formula & symmetry & theory & result \\
\hline
Co2Mg3Dy4 (100) surface & P2/m, monoclinic & DFT-r2SCAN & work function 3.0 eV \\
zeta-Mn2N & - & DFT-r2SCAN & total magnetic moment per atom 0.0 Bohr magnetons per atom \\
SnZrLi & P4/nmm, tetragonal & the RPA on a second structure type (on r²SCAN's orbitals) & relative total energy of the half-Heusler polymorph in the random-phase approximation 397 meV per atom; abs(ΔE_RPA) relative to the half-Heusler phase 397 meV per atom \\
monoclinic WZnO4 & - & DFT-r2SCAN & total magnetic moment per atom 0.0 Bohr magnetons per atom \\